DFT results

thortveitite-type scandium pyrogermanate [#12] by PBEsol -> elastic-constant Debye temperature T_D 522.4 K
Br2 Cl3 Cs2 I1 Th1 [#42] by MACE-MPA-0 (machine-learned potential) (remark: doubtful: the cell and its end members may not have kept one structure) -> mixing energy relative to Cs2ThBr5I and Cs2ThCl5I in the I4mm structure -0.225 meV atom⁻¹
Hg4 S1 Se2 Te1 [#121] by WC -> theoretical band-gap energy 0.00 eV
Hf1 Pt1 S8 Sn2 [#12], (100)-plane biaxial strain: -3% by r2SCAN -> ΔE vs. the undeformed cell 10.79 meV atom⁻¹, average in-plane stress (tensile positive) -2.713 GPa
Ag1 Au1 Ga4 [#123] by PET-OMAD-S (machine-learned potential) -> maximum zone-centre phonon frequency ω_max of the modelled cell 188.2 1/cm
Cd2 Pb4 Se1 Te5 [#156] by HSE06 -> theoretical E_g^dir 1.106 eV
Se1 Te1 V1 [#10] by MACE-MPA-0 (machine-learned potential) (remark: doubtful: it includes the strain energy of another functional's geometry) -> mixing energy relative to VTe2 and VSe2 in the P-3m1 structure -9.546 meV atom⁻¹
Ba1 Mg1 O1 Po1 [#186] by PBEsol -> wavenumber of the lowest-lying optical phonon at the Brillouin zone centre (negative if imaginary) 38.12 1/cm, mean clamped-ion dielectric constant 5.707, static refractive index n(0) averaged over directions 2.389
Ca1 F6 La1 Na1 [#143] by LDA -> theoretical band-gap energy 6.90 eV
ordered Hf1.5Ti0.5Rh [#99] by TASK -> density of electronic states g(E) within roughly 0.2 eV on either side of the Fermi level 0.617 states/eV per atom
SnGeSeTe [R3m], +3% biaxial strain in the (0001) plane by HISS -> theoretical band-gap energy 0.82 eV
PZT 50/50 [#8], (010)-plane biaxial strain: -1.5% by r2SCAN -> ΔE vs. the undeformed cell 4.669 meV atom⁻¹, average in-plane stress (tensile positive) -3.698 GPa